First-principles data

compound  space group  case  theory  remark  [2$\bar{1}$$\bar{1}$0] lateral strain at a longitudinal tensile strain of 1% [%]  [2$\bar{1}$$\bar{1}$0] lateral strain at a longitudinal tensile strain of 2.5% [%]  [2$\bar{1}$$\bar{1}$0] lateral strain at a longitudinal tensile strain of 5% [%]  [2$\bar{1}$$\bar{1}$0] lateral strain at a longitudinal tensile strain of 7.5% [%]  [2$\bar{1}$$\bar{1}$0] lateral strain at a longitudinal tensile strain of 8.8% [%]  [2$\bar{1}$$\bar{1}$0] lateral strain at a longitudinal tensile strain of 10% [%]
Ru  P6$_{3}$/mmc, no. 194  ordered alloy formed by replacing 1 out of every 16 Ru atoms with As, charge-neutral Ru$_{15}$As cell with P$\bar{6}$m2 symmetry, under [0001] uniaxial tensile stress, remaining stresses zero  r2SCAN  run without spin, though a magnetic state lies lower at the highest stress  -0.3  -0.6  -1.1  -1.6  -1.8  -2.0